Calculated properties

Within r2SCAN+rVV10, Ra4TeSe3 (space group Pmmm) is found to have a Vzz at the Te nucleus of -2.07 ×10²¹ V/m² and a η of the EFG at Te of 0.86.
Within DFT (r2SCAN), Ag5Zn (space group R32) is found to have an Ag 4d partial density of states at the Fermi level per eV per Ag atom of 0.038 and a Zn 3d partial density of states at the Fermi level per eV per Zn atom of 0.004.
FeIr₂MnTa₂Zn₂ (space group P4̄m2) was studied in DFT (r2SCAN), where its Ta 5d partial density of states at the Fermi level per eV per Ta atom equals 0.41, its Mn 3d partial density of states at the Fermi level per eV per Mn atom equals 0.58, its Fe 3d partial density of states at the Fermi level per eV per Fe atom equals 1.48, its Ir 5d partial density of states at the Fermi level per eV per Ir atom equals 0.31 and its Zn 3d partial density of states at the Fermi level per eV per Zn atom equals 0.013.
Within DFT (r2SCAN), AgCdF₆In (space group P4₂nm) is found to have a hull distance of 33 meV atom⁻¹, an atomization energy per atom of 3.60 eV per atom and a ρ of 5.32 g/cm3.
Rh₃Se₄ (space group P1̄) was studied in DFT (r2SCAN), where its average Bader charge of Rh equals 0.26 e and its average Bader charge of Se equals -0.19 e.
F₆KNaW (space group P3̄1c) was studied in r2SCAN+U, where its spin splitting between the valence band edges equals 3.90 eV and its energy of the other spin channel's band edge above the conduction band minimum equals 0.93 eV.
AuBr₃ClFe (space group P1) was studied in r2SCAN+U+rVV10, where its magnitude of ms(Fe) with SOC equals 3.79 μ_B, its magnitude of ms(Br) with SOC equals 0.12 μ_B and its magnitude of ms(Cl) with SOC equals 0.16 μ_B.
Within r2SCAN+rVV10, C₁₁H₁₆O₆ (space group P2₁) is found to have an effective electron mass in the b direction of 2.1 m_e and an electron effective mass along a of 2.1 m_e.
Mg₂Ni₃Zn (space group P6₃/mmc) was studied in DFT (r2SCAN), where its (ρλ)_max (worst transport axis) equals 13.4 ×10⁻¹⁶ Ω m².
GeK₄SnZn₂ (space group Amm2) was studied in DFT (r2SCAN), where its mean K Bader volume equals 25.4 Å^3, its mean Zn Bader volume equals 31.5 Å^3, its mean Sn Bader volume equals 55.4 Å^3 and its mean Ge Bader volume equals 46.2 Å^3.
Within DFT (r2SCAN), B₂₄Ca₃Y (space group Cmmm) is found to have a Ca 3d partial density of states at the Fermi level per eV per Ca atom of 0.10, an Y 4d partial density of states at the Fermi level per eV per Y atom of 0.38 and a B 2p partial density of states at the Fermi level per eV per B atom of 0.030.
Ba₂LaRh (space group R3m) was studied in DFT (r2SCAN), where its imaginary part of the dielectric constant due to interband transitions at 3 eV equals 9.1 and its imaginary part of the dielectric constant due to interband transitions at 5 eV equals 2.9.
BaSrMgAsP (space group Cmc21) was studied in r2SCAN+rVV10, where its ΔEf equals -1.27 eV per atom.
RbKHfS3 (space group C2/c) was studied in r2SCAN+rVV10, where its average Bader charge of Rb equals 0.84 e, its average Bader charge of K equals 0.81 e, its average Bader charge of Hf equals 2.18 e and its average Bader charge of S equals -1.28 e.
Within DFT (r2SCAN), MgAg2Ga6 (space group P6/mmm) is found to have an unscreened Drude ħω_p of 8.99 eV, an unscreened plasma energy (minimum over polarisation directions) of 8.76 eV, a lowest plasmon frequency of 12.82 eV, a LSPR quality factor −ε′/ε″ (λ = 633 nm) of 2.3, a solar absorptance of an opaque sample of 13 % and a visible light transmittance of a 10 nm film of 15 %.
Within DFT (r2SCAN), CaO₁₀P₂Zn₂ (space group C2/c) is found to have a separation of the two highest valence bands in the VBM spin channel of 0.00 eV.